{"formula": "NdOBr", "sg": "P4/nmm", "xc": "r2SCAN meta-GGA", "elastic shear modulus [GPa]": 23.3, "elastic modulus [GPa]": 55.7, "Poisson ratio (ν)": 0.19, "density [g/cc]": 6.05, "bulk modulus B [GPa]": 12.2, "universal elastic anisotropy index": 9.1}
{"formula": "YCuSe2", "sg": "P3m1", "xc": "r2SCAN meta-GGA", "average electron effective mass [m₀]": 0.77}
{"formula": "PdSeO3", "sg": "Pnma", "xc": "r2SCAN meta-GGA", "elastic shear modulus [GPa]": 31.4, "elastic modulus [GPa]": 72.2, "Poisson ratio (ν)": 0.15, "density [g/cc]": 5.58, "bulk modulus B [GPa]": 29.0, "universal elastic anisotropy index": 1.9}
{"formula": "Ca3Ru2O7", "sg": "P2/c", "xc": "r2SCAN meta-GGA", "average Ca Bader charge [e]": 1.60, "average Ru Bader charge [e]": 1.83, "average O Bader charge [e]": -1.21}